DFT results

Nb3 O1 in R3̄c, no. 167 by r²SCAN => unscreened Drude ħω_p 3.45 eV, minimum principal-axis bare plasma energy ħω_p,min 2.98 eV, energy of the lowest-lying plasmon 20.27 eV, solar-weighted absorptance of an optically thick sample 40 %, daylight transmittance of a 10 nm film 18 %, energy width ΔE of the hyperbolic window 0.00 eV
Gd2Ag in I4/mmm by r²SCAN => unscreened Drude ħω_p 3.64 eV, minimum principal-axis bare plasma energy ħω_p,min 2.64 eV, energy of the lowest-lying plasmon 11.85 eV, solar-weighted absorptance of an optically thick sample 45 %, daylight transmittance of a 10 nm film 27 %, energy width ΔE of the hyperbolic window 0.00 eV
Ag3 Sc3 Zr2 in Immm, no. 71 by r²SCAN => unscreened Drude ħω_p 3.38 eV, minimum principal-axis bare plasma energy ħω_p,min 2.97 eV, energy of the lowest-lying plasmon 12.49 eV, −ε1/ε2 at 633 nm 0.32, solar-weighted absorptance of an optically thick sample 40 %, daylight transmittance of a 10 nm film 31 %
Mg6 Pd1 Pt1 in R3̄m, no. 166 by r²SCAN => unscreened Drude ħω_p 7.04 eV, minimum principal-axis bare plasma energy ħω_p,min 6.84 eV, energy of the lowest-lying plasmon 12.35 eV, −ε1/ε2 at 633 nm 0.27, solar-weighted absorptance of an optically thick sample 27 %, daylight transmittance of a 10 nm film 30 %
Cu1 Si2 V1 in P4/nmm, no. 129 by r²SCAN => unscreened Drude ħω_p 1.60 eV, minimum principal-axis bare plasma energy ħω_p,min 1.47 eV, energy of the lowest-lying plasmon 20.26 eV, solar-weighted absorptance of an optically thick sample 47 %, daylight transmittance of a 10 nm film 18 %, energy width ΔE of the hyperbolic window 0.00 eV
Ba2 Cu1 Ni1 Zn6 in Fm3̄m, no. 225 by r²SCAN => unscreened Drude ħω_p 3.82 eV, energy of the lowest-lying plasmon 10.73 eV, solar-weighted absorptance of an optically thick sample 47 %, daylight transmittance of a 10 nm film 16 %, avg. Im ε_inter for λ from 800 to 2500 nm 13
BaAu2GaGe in I-4m2 by r²SCAN => unscreened Drude ħω_p 5.07 eV, minimum principal-axis bare plasma energy ħω_p,min 3.20 eV, energy of the lowest-lying plasmon 11.36 eV, −ε1/ε2 at 633 nm 0.36, solar-weighted absorptance of an optically thick sample 36 %, daylight transmittance of a 10 nm film 30 %
Si1 Zn1 Zr4 in P4/mcc, no. 124 by r²SCAN => unscreened Drude ħω_p 3.28 eV, minimum principal-axis bare plasma energy ħω_p,min 2.89 eV, energy of the lowest-lying plasmon 16.58 eV, −ε1/ε2 at 633 nm 0.13, solar-weighted absorptance of an optically thick sample 41 %, daylight transmittance of a 10 nm film 25 %
Hf1 Te1 in Pnma, no. 62 by r²SCAN => unscreened Drude ħω_p 2.13 eV, minimum principal-axis bare plasma energy ħω_p,min 1.86 eV, energy of the lowest-lying plasmon 18.64 eV, solar-weighted absorptance of an optically thick sample 54 %, daylight transmittance of a 10 nm film 30 %, energy width ΔE of the hyperbolic window 0.00 eV
Ga6 Pd4 Sr1 in P6̄m2, no. 187 by r²SCAN => unscreened Drude ħω_p 5.33 eV, minimum principal-axis bare plasma energy ħω_p,min 4.24 eV, energy of the lowest-lying plasmon 13.14 eV, −ε1/ε2 at 633 nm 0.96, solar-weighted absorptance of an optically thick sample 28 %, daylight transmittance of a 10 nm film 29 %
Ga1 Pd1 Sr1 Zn2 in Imm2, no. 44 by r²SCAN => unscreened Drude ħω_p 5.52 eV, minimum principal-axis bare plasma energy ħω_p,min 4.88 eV, energy of the lowest-lying plasmon 11.61 eV, −ε1/ε2 at 633 nm 0.93, solar-weighted absorptance of an optically thick sample 30 %, daylight transmittance of a 10 nm film 33 %
Ga2 Mg2 Pd3 in C2/m, no. 12 by r²SCAN => unscreened Drude ħω_p 5.92 eV, minimum principal-axis bare plasma energy ħω_p,min 5.73 eV, energy of the lowest-lying plasmon 13.32 eV, −ε1/ε2 at 633 nm 1.0, solar-weighted absorptance of an optically thick sample 31 %, daylight transmittance of a 10 nm film 36 %